Calculated properties

cubic MgSe(100) covered by rhombohedral NaInS2(10-14) was studied in r2SCAN+rVV10, where its W_sep equals 0.956 J/m^2, its shortest distance across the interface equals 2.58 Å and its interface dipole equals -0.494 eV.

Within r2SCAN+rVV10 with HSE06 band edges, chalcopyrite AgGaTe2(101)/monoclinic HgCdO2(100) is found to have a valence band step from HgCdO2 to AgGaTe2 of 1.72 eV and a conduction band step from HgCdO2 to AgGaTe2 of 0.923 eV.

I4/mcm Ir3Si(001) on Ia-3 Lu2O3(100) was studied in r2SCAN+rVV10, where its shortest distance across the interface equals 1.63 Å and its interface dipole equals 0.449 eV.

Within r2SCAN+rVV10, 4H SiC(0001)A covered by perovskite SrBiO3(011), lattice match 2 is found to have a W_sep of 4.81 J/m^2, a shortest distance across the interface of 1.62 Å and an interface dipole of -0.496 eV.